- P substituting for Al at the Σ3 (112)[11̄0] symmetric tilt grain boundary in IrAl with the CsCl structure, solute concentration at the boundary of 1 atom/0.88 nm²: DFT-r2SCAN (remark: not checked against measurements) E_seg,min (from a substitutional site in bulk IrAl, negative if bound) -1.18 eV
- Ag_6 cluster adsorbed on Ti(0001), not reacted with the substrate: DFT-PBEsol (remark: the same calculation in r2SCAN+rVV10 missed its lab check; a larger cell may hold a lower, longer shape; the program warned about an electronic state; the slab's magnetism may be an artefact) energy of the heaped or upright form less the flat-lying form 1.22 eV
- a-In–Ga–Zn–O with cation ratio In:Ga:Zn = 4:2:3, O atom (bonded to 2 In, 1 Ga and 2 Zn at 1.96 to 2.50 Å), quenched structure 6, no defects: r2SCAN with semicore states (remark: such values missed their lab check; a learned potential made the glass) NQCC C_Q for ¹⁷O -2.36 MHz
- O-covered Ir(111) (0.25 ML, fcc sites, 2×2), surface Ir atom (bonded to 9 Ir, and to O of the adsorbate; 1.2 Å below the adsorbate-free surface's top heavy atom) beside reacted H2O2 (split into 2 × OH (on Ir)), surface coverage 0.98 nm⁻²: r2SCAN ΔSCF on r2SCAN+rVV10 geometries (remark: other products may be lower) Fermi-referenced Ir 4f7/2 XPS binding energy calibrated to a single measured peak 60.66 eV, Ir 4f7/2 BE shift from the substrate signal -0.14 eV, Ir 4f7/2 initial-state shift vs. the substrate line -0.20 eV, final-state contribution to the Ir 4f7/2 core-level shift relative to the substrate peak 0.06 eV
- aqueous-phase reaction between HF and Si(NH₂)₄ forming NH₃ and SiF(NH₂)₃, 1 M undissociated species in pure water, implicit solvent only: r2SCAN-D4/SMD//B3LYP-D4 (remark: checked against only a few measurements; the continuum hydrates HF too weakly) reaction free energy at 25 °C -100.8 kJ mol⁻¹
- F/Si(100)-(2×1) with F-Si-Si-F dimers, etch step (*Si)SiF3 + HCl(g) → *SiH + SiClF3(g) (HCl breaking the last Si-Si back bond; once the site has reacted with 2 F2), simulation cell of 1.18 nm²: HSE06-D3(BJ)//r2SCAN+rVV10 (remark: its k-points omit Γ, so the gap may be too wide) theoretical electronic band gap of the thin slab prior to the step, with surface states included 2.08 eV, pre-reaction highest occupied energy level of the slab with respect to vacuum -7.27 eV, vacuum-referenced lowest unoccupied eigenvalue of the slab prior to the step -5.18 eV, theoretical band gap of the thin slab at the transition state, including surface states 2.02 eV
- MoSi₂, [11̄0]-oriented step edge on the (110) face, C11b structure, unreconstructed, one layer high, from the vicinal (2 2 -1) surface with terraces 15.6 Å wide, second lowest-energy edge termination in PBEsol at midway chemical potentials, whose least coordinated atom is Si with 5 neighbours, stoichiometric: r2SCAN+rVV10 on rescaled PBEsol geometries (remark: this method missed its lab check) formation energy per step-edge period 719 meV, step line energy 158.8 meV/Å
- TiN(001)–amorphous ZrO₂–TiN(001) junction with O added at an areal density of 5.2 nm⁻², Ti atom (bonded to 3 O at 1.92 to 2.08 Å and 4 N at 2.24 to 2.37 Å; bonded to the added O; 0.6 Å outside the electrode's outer plane) at interstitial O (1.7 Å into the amorphous ZrO2 from the electrode's outer plane) in a stack: PBEsol ΔSCF on r2SCAN geometries (remark: atoms' shifts narrowly missed their lab check; one small model of the interface; includes a wider rearrangement of the stack; atoms move off their sites) Ti 2p core-level shift (CLS) referenced to the same atom in the defect-free cell 0.25 eV, initial-state part of the defect-induced Ti 2p BE shift (same atom, with vs. without the defect) 0.30 eV, final-state relaxation contribution to the Ti 2p BE shift vs. the same atom with no defect -0.05 eV
- Pt(111) slab, initially bare, with Cl surface coverage of 3.7 atoms per square nanometre, surface area of 0.80 nm² per cell: r2SCAN+rVV10 (remark: r2SCAN+rVV10's magnetism here may be an artefact) avg. Bader partial charge, added Cl on 2 Pt -0.32 e, r(Cl-Pt), average bond length for added Cl atoms bonded to 2 Pt 2.401 Å
- amorphous HfO2 on monolayer MoS2, mean line of the regular Mo atoms inside the monolayer MoS2 in a stack: PBEsol ΔSCF on HSE06+D3(BJ) geometries (remark: one small model of the interface) core-level Mo 3d5/2 binding energy (from the valence band maximum of monolayer MoS2, calibrated to one measured line) 228.40 eV
- planar-constrained hexagonal h-Al₀.₇₅Sc₀.₂₅N with 8.33% of the cations replaced by Y, Al₃₂Sc₁₂Y₄N₄₈ SQS supercell, one configuration, coherent with wurtzite (0001) at +1% biaxial strain: HSE06 on r2SCAN+rVV10 geometries (remark: not checked against measurements) E_VBM − E_VBM(wurtzite film), aligned at the anions 1.24 eV, ΔEc (conduction-band edge minus that of the wurtzite film, anion-referenced) -0.56 eV
- wurtzite CoO(0001) with 5.7 bridging OH per nm² (a model of native cobalt oxide), MoCl5 adsorbed on a full inhibitor layer of acetylacetone (enol) (bound by Hacac + OH* → C5H7O2* + H2O; 2.8 per nm²), less one molecule per cell,, A = 1.40 nm² per cell: r2SCAN+rVV10 (remark: a surface atom is drawn up, over an unknown barrier) d_min(Cl_molecule–Co_surface) 2.30 Å, d_min(Mo_molecule–O_surface) 1.67 Å, z(Mo, precursor) − z(top heavy atom, undisturbed layer) -0.2 Å, Bader charge of the adsorbate -0.81 e
- bare (111) face of copper, reaction [C4H9O3P]H* + HfCp(NMe2)3 → [C4H9O3P]Hf(C5H5)(NMe2)2* + HNMe2 (HfCp(NMe2)3 = (cyclopentadienyl)tris(dimethylamido)hafnium) at a full inhibitor layer of butylphosphonic acid (bound by BuPO3H2 → PC4H10O3* + ½ H2; 5.4 per nm²), less one molecule per cell,, A = 1.48 nm² per cell: r2SCAN+rVV10 (remark: not checked against measurements; from a constrained structure, not a true saddle; the reference layer relaxed to a lower form) TS energy relative to separated reactants 1.11 eV, ΔE‡ (from the adsorbed state) 1.70 eV
- the reaction TiCpCl2* → TiCpCl* + Cl* on Si-terminated C49-TiSi2(021) (axes a < c < b): harmonic transition-state theory on RPBE//rev-vdW-DF2 (remark: the surface itself rearranges; a much lower path may exist) log10 of the forward rate constant in s⁻¹ at 200 °C 7.0, log10 of the forward rate constant in s⁻¹ at 300 °C 8.1, log10 of the forward rate constant in s⁻¹ at 400 °C 8.9, log10(k_rev/s⁻¹) at 300 °C, per site at unit coverages 7.2
- aqueous half-reaction [RuF(H2O)5]²⁺ + e⁻ ⇌ [RuF(H2O)5]⁺: ωB97M-V/SMD//B3LYP-D4 with 12 explicit outer waters (remark: the method's mean absolute error on like measurements is 0.19 V) standard redox potential (vs. SHE) 0.15 V
- lone strontium adatom on suspended monolayer graphene with a subnanometre one-ring pore (six C atoms removed) whose 6 edge atoms are each capped by one hydrogen atom, at the highest point of the minimum-energy path through the sheet: r2SCAN+rVV10 out-of-plane distance from the center plane of the sheet 0.01 Å, electrons lost by Sr according to Bader charge analysis 1.51 e, nearest-neighbor Sr–H distance 2.28 Å, nearest-neighbor Sr–C distance 2.79 Å, sheet deformation energy 2.11 eV